Calculated properties

crystal; symmetry; case; functional; remark; result
rhombohedral In2Al3As3Sb2; R3m; -; PET-OMat-S (machine-learned potential); -; "Hill-averaged shear modulus G_H 24.52 GPa; modulus of elasticity (Hill average) 62.91 GPa; C11 78.61 GPa; C12 28.03 GPa; C13 31.31 GPa; C33 98.93 GPa"
tetragonal CaPtSiGe2; I4mm; biaxial ε_∥ = +2.4%, (110) plane; HISS; -; minimum optical phonon frequency ω_min at the Γ point (imaginary modes negative) 100.7 1/cm
MgCd4S2Se3; Imm2; -; r²SCAN; without LO-TO splitting; highest phonon wavenumber at q = 0 (without LO–TO splitting) 329 1/cm
cubic Mg3Ca; Pm-3m; -; HSE; without LO-TO splitting; highest phonon wavenumber at q = 0 (without LO–TO splitting) 221 1/cm
rhombohedral Ba3ZnO4; R-3c; -; r²SCAN; -; volume 18.6 Å^3/atom
monoclinic In3GaAlAs5; Cm; -; PET-OMat-S+D3(BJ) (machine-learned potential); -; formation energy per atom -0.23 eV atom⁻¹
Mg4SiGe; R-3m; -; LAK; -; theoretical band gap E_g 0.75 eV
MgCdZn2Te3S; Cm; -; GGA-PBEsol; -; bulk modulus B_0 48 GPa
As2SSe2; R-3m; -; LDA; -; volume 20.8 Å^3/atom
orthorhombic In5P2As2Sb; Imm2; -; r2SCAN+D4; doubtful: it includes the strain energy of another functional's geometry; formation energy per atom -0.32 eV atom⁻¹
cubic CoPSe; P2_13; -; r2SCAN+rVV10; -; formation energy per atom -0.48 eV atom⁻¹
LaFe2Ge2; I4/mmm; -; HSE; -; minimum optical phonon frequency ω_min at the Γ point (imaginary modes negative) 103.9 1/cm